{"formula": "Ca₂O₃V", "sg": "Immm, no. 71", "xc": "DFT-LDA", "largest spin moment on one atom [μB]": 2.738}
{"formula": "Al₈Ir₂Mo", "sg": "Immm, no. 71", "case": "neutral interstitial oxygen atom (Oᵢ), 44-atom cell", "xc": "r²SCAN+rVV10", "density of states within about 0.4 eV of the Fermi level [states/eV per atom]": 0.229}
{"formula": "InMg₂N (11-20)", "sg": "P6₃/mmc, no. 194", "case": "6.4 Å film", "xc": "hybrid DFT (HSE06)", "calculated band gap [eV]": 0.0}
{"formula": "Sr3Pt4Zn4", "sg": "I-42m", "case": "neutral Pt vacancy, 33-atom cell", "xc": "hybrid DFT (HSE06)", "density of states within about 0.4 eV of the Fermi level [states/eV per atom]": 0.303}
{"formula": "Pt5Cu3", "sg": "R-3m", "case": "neutral Pt vacancy (site 1 of 3), 32-atom cell, Cu-rich", "xc": "PET-MAD-S 1.6 (machine-learned potential)", "formation energy [eV]": 1.3}
{"formula": "BaMg₂Sn₂ (100)", "sg": "P4/nmm, no. 129", "case": "9.7 Å film", "xc": "DFT-LDA", "density of states within about 0.2 eV of the Fermi level [states/eV per atom]": 0.323}
{"formula": "Nb4ZnSi", "sg": "P4/mcc", "xc": "DFT (PBEsol)", "density of states within about 0.4 eV of the Fermi level [states/eV per atom]": 0.710, "shear modulus (Hill average) [GPa]": 104.8, "Young's modulus (Hill average) [GPa]": 265.4, "elastic constant C11 [GPa]": 299.4, "elastic constant C12 [GPa]": 135.9, "elastic constant C13 [GPa]": 129.6}
{"formula": "FeIr₄Ru", "sg": "Pmmm, no. 47", "xc": "HSE03", "calculated band gap [eV]": 0.0}
{"formula": "Sc2MnC2", "sg": "C2/m", "xc": "MACE-MPA-0 (machine-learned potential)", "bulk modulus [GPa]": 121}
{"formula": "Fe₂Ge₂Yb", "sg": "I4/mmm, no. 139", "case": "substitutional zinc on the germanium site (Zn_Ge), 1 in 10", "xc": "DFT (r2SCAN)", "lattice constant a [Å]": 3.877, "lattice constant c [Å]": 11.02, "mean distance from the doped site to its 5 nearest neighbours [Å]": 2.463, "change in volume per atom [%]": -0.189}
{"formula": "TiCo2Al", "sg": "P4/mmm", "case": "Nb substituting for Ti, 1 in 8", "xc": "SevenNet-l3i5 (machine-learned potential)", "substitution energy [eV]": 1.0}
{"formula": "Pt₄Sc₅Sn (101)", "sg": "P4/mmm, no. 123", "case": "12.8 Å film", "xc": "r²SCAN+rVV10+SOC", "work function [eV]": 4.0}
{"formula": "BeCrLa₃S₇", "sg": "P6₃, no. 173", "case": "neutral sulfur vacancy (V_S) (site 1 of 3), 24-atom cell", "xc": "r²SCAN+rVV10", "remark": "not the ground state", "net spin moment of the cell [μB]": 8, "largest spin moment on one atom [μB]": 3.551}
{"formula": "CeGeTi (100)", "sg": "P4/nmm, no. 129", "case": "10.0 Å film", "xc": "DFT (PBEsol)", "magnetic moment [μB/atom]": 0.2}
{"formula": "AcHO2", "sg": "P21/m", "case": "(100) surface, 13.0 Å film", "xc": "TPSS", "ionization potential [eV]": 4.4}
{"formula": "Be₂MgP₂", "sg": "P-3m1, no. 164", "case": "neutral phosphorus vacancy (V_P), 45-atom cell", "xc": "hybrid DFT (HSE06)", "calculated widest gap near the Fermi level [eV]": 1.620, "calculated gap between filled and empty levels [eV]": 0.000}